Calculated properties

DFT-PBEsol predicts that CoFeSi (space group Pnma, orthorhombic) (-1.2% biaxial strain in the (010) plane) has a theoretical band-gap energy of 0.0 eV.